DFT results

1. hydroxylated α-quartz SiO2(0001) (9.7 geminal OH/nm²), surface O atom (bonded to H, and to O of the adsorbate; accepting an H bond from O, donating an H bond to O; 0.1 Å above the adsorbate-free surface's top heavy atom) beside reacted atomic O (turned into HO2 (with OH from the slab, on Si)), coverage 0.70 per nm²: r2SCAN+rVV10 (remark: other products may be lower) O-H bond distance 0.99 angstrom, d(O_surf–O_ads) 1.46 angstrom, donated H-bond length (H···O) 1.75 angstrom, r(H···A) as hydrogen-bond acceptor from O–H 1.70 angstrom